| formula | space group | system | theory | result | observed |
|---|---|---|---|---|---|
| Cu3Au-type MnNi3 | - | - | PBEsol | magnetic moment per atom 1.15 μB per atom | saturation moment per atom 1.02 μB (Cu3Au type (L1_2)) |
| ScGaAl2N4 | Pm | scandium-site zirconium, +3% biaxial strain in the (010) plane ({11-20} of the parent hexagonal lattice), 1 in 4 substituted | revPBE | net spin magnetization integrated over the cell 0.925 μB; highest spin magnetic moment among all atomic sites 0.294 μB | - |
| Ru2GeSi | P4/mmm | silicon-site arsenic, 25% As doping | LAK | electronic density of states near the Fermi level (within about 0.4 eV) 0.223 states/eV per atom | - |
| BiAs3Al4O12 | R3m | - | PBE0@PBE | theoretical bandgap 5.77 eV | - |
| Mg2SSe | R3m | (11-20) surface, 10.3 Å film | r2SCAN | theoretical min. direct gap 3.385 eV | - |
| Ge2Sb2Te5 (GST) | Cm | (010) face, 6.0 Å thick film | PBEsol | theoretical bandgap 0.52 eV | bulk Ge2Sb2Te5 (hexagonal): optical gap 0.5 eV (indirect, r = 2, approximate, Tauc plot) |
| NiHI | P6_3/mmc | (11-20) face, 11.1 Å thick film | vdW-DF | electronic density of states near the Fermi level (within about 0.2 eV) 0.729 states/eV per atom | - |
| Pd5PtGe3 | Amm2 | - | PET-OMAD-S (machine-learned potential) | heat of formation -0.55 eV/atom | - |
| Zr2BC | R-3m | - | PW91 | electronic density of states near the Fermi level (within about 0.4 eV) 0.392 states/eV per atom | - |
| RbPb2I5 | I4/mcm | Se substituting for I (4-fold site), 10% Se | r2SCAN | net spin magnetization integrated over the cell 1 μB; highest spin magnetic moment among all atomic sites 0.483 μB | - |
| Co2Cu | P-3m1 | - | MACE-MPA-0 (machine-learned potential) | C44 72.54 GPa; Poisson's ratio (Hill) 0.287; polycrystalline longitudinal sound velocity 5.740 km/s; shear sound speed (polycrystalline) 3.134 km/s; Debye characteristic temperature from elastic data 463.8 K | - |
| PtCuAl4 | I422 | - | PBE | heat of formation -0.45 eV/atom | - |